Task: estimate the HSE06-D3//r2SCAN+rVV10 result for H$_2$O$_2$ on a suspended single layer of MoS$_2$ (adsorbed as the whole molecule, 0.72 per square nanometre) (remark: not checked against measurements).
Answer: adsorbate binding energy E$_b$ (more negative = stronger binding) -0.23 eV

Task: estimate the HSE06 at r2SCAN's lattice result for C at an interstitial site adjacent to substitutional Al in Si (charge 0, C2v symmetry, local vibrational mode: the highest of 3).
Answer: ω$_{harm}$ (64-site cell, 1 k-point) 970 cm-1

Task: estimate the r2SCAN result for an In atom (bonded to 6 O; to 5 O without the defect; 3.09 Å from the defect) at an O vacancy (charge +2; the missing O was bonded to 1 In and 2 Ga; nearest metals Ga at 2.3 Å, Ga at 2.3 Å, Ga at 2.6 Å, Ga at 2.8 Å and In at 3.1 Å) in amorphous indium gallium oxide with an atomic In:Ga ratio of 1:1 (remark: not checked against measurements; a learned potential made the glass; without the cell's charged background, about 0.2 eV higher per unit of positive charge; with the core hole its sign may differ).
Answer: In 1s binding energy shift in the initial-state approximation, relative to the In mean in the pristine film 0.46 eV and In 1s binding energy shift in the initial-state approximation, relative to the same atom without the defect 0.18 eV

Task: estimate the PBEsol on HSE06 geometries result for F on O's site next to Mg on In's site in bixbyite In2O3 (Ia-3) (charge +1, spin 1/2, on the In site with 6 O at a mean 2.18 Å, about C1 symmetry, nucleus: F with 1 Mg at 2.14 Å and 3 In at 2.23 to 2.42 Å, part of the defect, 3.02 Å from the atom with the most spin).
Answer: atomic spin population (Voronoi partitioning) 0.000 electrons

Task: estimate the PBE0-D3(BJ)//ωB97X-D3(BJ) result for the gas-phase dissociation Al(SiMe3)Cl2 → Al(SiMe3)Cl + Cl (remark: not checked against measurements).
Answer: D_0 4.89 eV

Q: What does transition-state theory on r2SCAN+rVV10 give for the reaction NH2* + H* → NH3(g) (recombinative desorption) at two neighbouring top atoms (Ga-NH2 and Ga-H) on strained H/GaN(0001) (ε$_∥$ = +1.5%, H-covered away from the active site) (0.75 ML H coverage, 1.08 nm² surface cell) (remark: this method missed its lab check on barriers; the products lie above the transition state)?
A: The log k (base 10, s⁻¹), 700 °C is 6.0, the log k (base 10, s⁻¹), 900 °C is 7.2 and the log k (base 10, s⁻¹), 1100 °C is 8.0.

Q: What does transition-state theory on r2SCAN-D4//PBE0-D3(BJ) give for the gas-phase reaction Ti(NHMe)(NMe2)3 → TiH(NMe2)3 + HN=CH2 (remark: not checked against measurements)?
A: The log10(k∞/s⁻¹) at 200 °C is -11.1, the log10(k∞/s⁻¹) at 300 °C is -6.9 and the log10(k∞/s⁻¹) at 400 °C is -3.9.

Q: What does HSE06 on r2SCAN geometries give for an O atom (bonded to 1 Ga and 3 Zn at 1.95 to 2.02 Å) in a-InGaZnO$_4$ (cooling rate 3 K/ps) (no defects, quench #4) (remark: such values missed their lab check; a learned potential made the glass; the sign means little, as η is near 1)?
A: The oxygen-17 quadrupolar coupling C_Q is 2.20 MHz.

Q: What does r2SCAN on HSE06 geometries give for C on N's site next to interstitial O in beta-Si3N4 (P63/m) (charge +2, spin 1/2, on the N site with 3 Si at a mean 1.73 Å, about C1 symmetry, nucleus: N with 1 C at 1.46 Å and 3 Si at 1.92 to 1.94 Å, 1.46 Å from the atom with the most spin)?
A: The e²Qq/h (¹⁴N) is 2.17 MHz and the atomic spin population (Voronoi partitioning) is 0.035 electrons.

Q: What does ωB97M-V//PBE0-D3(BJ) give for the gas-phase reaction HfCl3 → HfCl2 + Cl (remark: not checked against measurements; spin-contaminated)?
A: The bond dissociation enthalpy at 298 K is 490.7 kJ/mol, the ΔG$_r$ at 298 K and 1 bar is 454 kJ/mol, the ΔG$_r$ at 500 K and 1 bar is 428 kJ/mol and the ΔG$_r$ at 700 K and 1 bar is 402 kJ/mol.

Task: estimate the transition-state theory on optB88-vdW//r2SCAN+rVV10 result for the reaction C4H10O3P* + H2O → BuPO3H2 + OH* at a full inhibitor layer of butylphosphonic acid (bound by BuPO3H2 → PC4H10O3* + ½ H2; 5.9 per nm²) on bare Mo(110) (1.54 nm² cell, gas at 10 Pa) (remark: r2SCAN+rVV10 missed its lab check on layers' densities and losses; a higher saddle may lie on the way; includes a rearrangement of the surface; other bonds change too).
Answer: Arrhenius activation energy of the surface reaction starting from the adsorbed state at 250 °C 0.75 eV and log k (base 10, k in s⁻¹) for the surface reaction from the adsorbed state at 250 °C 2.3

Q: What does PBEsol give for interstitial F in rutile GeO2 (P42/mnm) (in the lowest form on its migration path) (remark: a rival form or path lies close; not checked against measurements)?
A: The trace of the relaxation volume tensor for q = -1, E$_F$ at the VBM is 7.3 Å3 and the charge-state -1 relaxation volume, Fermi level pinned to the conduction band edge is -1.0 Å3.

Q: What does rev-vdW-DF2 give for H$_2$O on the mixed aluminum/rhodium-terminated RhAl (110) surface (remark: this method missed its lab check on binding energies)?
A: The Gibbs free energy change on adsorption (harmonic) at 200 °C and 10 Pa is 0.54 eV, the Gibbs free energy change on adsorption (harmonic) at 300 °C and 10 Pa is 0.75 eV and the Gibbs free energy change on adsorption (harmonic) at 400 °C and 10 Pa is 0.96 eV.

Q: What does r2SCAN give for Si (Fd-3m) with B on 3.12% of the Si sites (1.5×10²¹ cm⁻³) (periodic array of neutral dopants, at the undoped r2SCAN lattice) (remark: not checked against measurements)?
A: The SOC-induced change in E$_{VBM}$ − E$_F$ (undoped host, rigid-band approximation, same hole concentration) is 0.015 eV.

Q: What does rev-vdW-DF2 on r2SCAN+rVV10 geometries give for one HCl molecule in phosphorus-doped oxide (PSG) with 1 P per 8 Si (Si$_{32}$P$_4$O$_{74}$ cell) (at the migration bottleneck of one glass model, inside a ring with 9 Si, 1 P and 10 O members, centred 2.14 Å from the nearest atom before gas insertion, tightest contact 2.06 Å from guest H to host O) (remark: not checked against measurements; the glass is a bond-switching model; for the intact gas, which may also react with the glass; a lower path may be missing)?
A: The percolation barrier for permeation through the glass, measured from the free gas is 1.22 eV and the bottleneck energy of the easiest diffusion path through the glass, relative to the most stable site is 1.64 eV.

Task: estimate the PBEsol ΔSCF on r2SCAN+rVV10 geometries result for a C atom (bonded to H and 2 C, and to 2 Ru and Al of the surface; one of 3 alike) of intact adsorbed NiCp2 on bare RuAl(110) (coverage 1.00 per nm²) (remark: its lab check passed, but had no case like this; partly dissociated, with a bond stretched by over 18%).
Answer: C 1s BE (vs. E$_F$, one-point calibration to experiment) 284.89 eV

Q: What does PBEsol on rescaled r2SCAN geometries give for a free-standing 0.56 nm thick (10-10) film of MoP (P-6m2) (4 atomic layers, unlike faces with the top one P-terminated, 300 K, current along [0001]) (remark: not checked against measurements)?
A: The ballistic conductance per unit width is 4.88 G₀/nm, the conductance per unit cross-section in the ballistic limit is 0.679 ×10¹⁵ S/m², the ballistic G/A as a fraction of the bulk value is 0.895 and the conductivity normalised by its bulk value at the same constant τ is 0.564.

Task: estimate the RPBE//rev-vdW-DF2 result for CH$_3$NC(CH$_3$)(O)NCH$_3$* → Me-amd* + O* on the Rh(111) surface (Me-amd: N,N'-dimethylacetamidinate) (remark: not checked against measurements).
Answer: reaction energy with each species adsorbed separately -1.31 eV

Q: What does PBEsol ΔSCF on r2SCAN+rVV10 geometries give for a Cl atom (bonded to Al and 2 Ni of the surface) of reacted SOCl2 (split into OS (on Al and Ni) and 2 × Cl (on Al and Ni)) on NiAl(110) (clean surface) (adsorbed at an areal density of 1.08/nm²) (remark: its lab check passed, but had no case like this; other products may be lower)?
A: The Cl 2p3/2 BE (vs. E$_F$, one-point calibration to experiment) is 198.93 eV.

Q: What does ωB97X-D3(BJ) give for gaseous SbO2Cl⁺ (doublet, cation of: chlorodioxoantimony)?
A: The ZPE is 0.157 eV.

Task: estimate the RPBE on rescaled PBEsol geometries result for the (3 -1 1) surface of TiN (Fm$\bar{3}$m) (unreconstructed, vicinal to (100), most stable step-edge termination (PBEsol, mid-range chemical potentials), lowest-coordinated atom 3-fold N, excess of 0.5 N atoms per period relative to bulk plus terraces) (remark: not checked against measurements).
Answer: work function φ 4.34 eV

Task: estimate the r2SCAN on HSE06 geometries result for substitutional Fe on the Ti site in anatase TiO$_2$ (charge 0, spin 2, about D2d symmetry, nucleus: O with 3 Ti at 1.93 to 1.98 Å, 3.85 Å from the atom with the most spin, mean of 8 alike).
Answer: ¹⁷O C$_Q$ -1.05 MHz and atomic spin population (Voronoi partitioning) 0.003 electrons

Q: What does r2SCAN give for orthorhombic Pca21 HfO$_2$ in which Ce occupies 12.5% of the cation sites as a cluster of neighbouring dopants (uniform P → −P switching, O through the cation planes via Pbcm, unstressed Hf$_{28}$Ce$_4$O$_{64}$ cell) (remark: the same calculation in r2SCAN+rVV10 missed its lab check; real films switch at far lower fields)?
A: The E$_c$,int from the path's maximum slope, forward direction is 18.3 MV/cm and the intrinsic coercive field for backward switching, from the steepest slope of the energy path is 18.3 MV/cm.

Task: estimate the rev-vdW-DF2//r2SCAN+rVV10 result for SiCl$_4$ on an a-SiO$_2$ slab with surface densities of 2.1 trimethylsiloxy and 2.1 OH per nm² (adsorbed as the whole molecule, 0.69 per square nanometre) (remark: not checked against measurements; one small patch, and a learned potential made the glass).
Answer: adsorbate binding energy E$_b$ (more negative = stronger binding) -0.38 eV

Q: What does HSE06 give for a missing O atom in m-HfO$_2$ (O site with Hf coordination number 4 and average bond distance 2.20 Å, supercell moment 1 μB for charge -1, 2 μB for charge -2) (remark: the spin is unsure)?
A: The ΔQ (-1/-2) is 2.23 amu^½ Å and the peak atomic displacement for the -1/-2 charge-state pair is 0.16 angstrom.

Task: estimate the PBEsol ΔSCF on r2SCAN+rVV10 geometries result for a surface O atom (bonded to H and 2 Al, and to Ga of the adsorbate; donating an H bond to O; 0.2 Å above the adsorbate-free surface's top heavy atom) beside the adsorbed product of the step O-H* + GaEt3 → O-GaEt2* + C2H6 on hydroxylated α-Al2O3(0001), with 15.3 bridging OH per nm² (coverage 0.73 per nm²) (remark: its lab check passed, but had no case like this; the product may have lower forms).
Answer: O 1s binding energy (referenced to the vacuum level of the adsorbate-free surface, calibrated to one measured line) 536.11 eV and O 1s core-level shift with respect to the substrate line 1.77 eV

Task: estimate the B3LYP-D4/C-PCM with no outer waters result for [Ru(C$_2$H$_7$O$_7$P$_2$)(H$_2$O)$_5$]²⁺(aq) (octahedral, doublet, ligand bound by 1 phosphoryl O, protonated at alcohol O and phosphoryl O ×3; ligand, in any protonation state: 1-hydroxyethane-1,1-diphosphonate).
Answer: maximum harmonic vibrational wavenumber 3782 cm-1

Q: What does PBE0-D3(BJ) give for gaseous SnH3(NH2)?
A: The minimum Sn-H distance from the central atom to a ligand is 1.706 angstrom, the d$_{max}$(Sn-H), center to ligand is 1.718 angstrom, the coordination bond length Sn-N, central atom to ligand is 2.036 angstrom, the intrinsic atomic orbital partial charge on the central tin is 0.85 e and the q$_{Bader}$(Sn), central atom is 1.59 e.

Task: estimate the r2SCAN+rVV10 result for the reaction SiH3(NSi2H6) → SiH2(NSi2H6)* + H* on clean W(110) surface (supercell area of 1.13 nm²) (remark: not checked against measurements).
Answer: adsorbed-product state energy with respect to the isolated reactants -7.32 eV

Task: estimate the r2SCAN result for slip by 1/2[1-10] on (111) in GaAs (F-43m) (in the glide set) (remark: not checked against measurements).
Answer: γ$_{usf}$ with in-plane atomic positions held fixed and relaxation along the plane normal 3580 mJ/m², normalised shear displacement at the peak of the γ-line, out-of-plane relaxation only 0.5 and peak restoring shear stress from the GSFE curve, normal-only relaxation 34.70 GPa

Task: estimate the optB88-vdW//r2SCAN+rVV10 result for HfCl4 adsorbed on a full inhibitor layer of bis(dimethylamino)dimethylsilane (bound by SiMe2(NMe2)2 + H* → SiC4H12N* + C2H7N; 1.9 per nm²), less one molecule per cell, on disordered RuO$_2$/Ru(0001) with 3.8 OH nm⁻², a stand-in for ruthenium's native oxide (supercell area of 1.57 nm²) (remark: not checked against measurements; its electronic state is in doubt; one patch of a glass that a learned potential made).
Answer: ΔE$_{ads}$ for the molecularly adsorbed state (negative = stable) -1.97 eV

Task: estimate the r2SCAN+rVV10//rev-vdW-DF2 result for the conversion of adsorbed CH$_3$CO and adsorbed oxygen into adsorbed CH$_2$CO and adsorbed OH on Co(0001) (remark: not checked against measurements).
Answer: reaction energy with each species adsorbed separately 0.32 eV